GGA-PBEsol run on RbMnSb (P4/nmm), (100) surface plane, 9.2 Å film (remark: not the ground state) finished: density of states N(E) averaged over approximately EF ± 0.2 eV = 0.797 states/eV per atom, near-EF spin polarization = -7.01 %, highest spin moment of any atom = 3.533 μ_B
HSE06 hybrid DFT run on Al2NP (R3m), (11-20) surface plane, 10.3 Å film finished: EA = 3.76 eV
PBE+D3(BJ) run on CuAg2TeS3Cl (Cm) finished: volume per atom = 22.5 Å3/atom
HSE06 hybrid DFT run on CdPtF6 (R-3) finished: calculated maximum gap around the Fermi energy = 4.429 eV, calculated occupied-unoccupied gap = 4.429 eV